First-principles data

We ran r²SCAN on rhombohedral EuGeF (R-3m) and found that its formation energy per atom is -2.32 eV/atom.